Task: estimate the PBEsol result for the band of the In-C stretch of CH3 bonded to In (one mode per cell) at the reacting site after the step InMe3 → InMe2* + Me* on clean (110) surface of molybdenum (1.1 nm² surface cell) (remark: the product may have lower forms).
Answer: mean bond distance of the stretching bonds 2.151 angstrom

Q: What does r2SCAN on HSE06 geometries give for a Ge$_\text{Zr}$-C$_\text{O}$ pair in monoclinic ZrO$_2$ [P2$_1$/c] (charge +1, spin 1/2, on the O site with 4 Zr at a mean 2.21 Å, about C1 symmetry, nucleus: O with 3 Zr at 2.01 to 2.16 Å, 3.11 Å from the atom with the most spin) (remark: this charge is never the stable one)?
A: The net spin within the atom's Voronoi cell is 0.017 electrons.

Q: What does rev-vdW-DF2//r2SCAN+rVV10 give for NH$_2$ on SH/H-terminated Ge(100)-(2×1), one of each per dimer, with the SH groups all on one side of the dimer row (molecularly adsorbed at 0.78 per nm²) (remark: not checked against measurements; at best metastable, as a reacted form is lower in r2SCAN+rVV10; a bond of the surface opens)?
A: The adsorption energy, negative when adsorption is favourable is -1.71 eV.

Task: estimate the transition-state theory on HSE06-D3(BJ) on r2SCAN+rVV10 geometries result for one Se atom on free-standing graphene with a 21.8° tilt boundary of pentagons and heptagons (remark: not checked against measurements; bonds of the sheet break open; the atom probably desorbs more easily than it passes; rough, by a factor of ten or more; no tunnelling).
Answer: decadic logarithm of the rate coefficient in s⁻¹ for surmounting the through-sheet barrier from the landing site at 25 °C -110.9 and decadic logarithm of the rate coefficient in s⁻¹ for surmounting the through-sheet barrier from the landing site at 400 °C -42.5